Calculated properties

Within r2SCAN+rVV10 on rescaled rev-vdW-DF2 geometries, Sn in place of one Mo atom 4.4 Å below the Mo(110) surface (remark: the same calculation in rev-vdW-DF2 missed its lab check on pure metals) is found to have an energy to substitute tin for molybdenum, with solid α-tin and solid molybdenum as reservoirs of 0.55 eV.
Within scalar-relativistic PBE0, the Cl + Re system (two neutral atoms in free space) (lowest-energy electronic solution found, vs. two non-interacting atoms) (remark: not checked against measurements; lacks spin-orbit coupling, which matters here) is found to have an interatomic potential energy U(r) at r = 1.6 Å of 5.555 eV, an interatomic potential energy U(r) at r = 1.8 Å of -0.580 eV and an interatomic potential energy U(r) at r = 2 Å of -2.770 eV.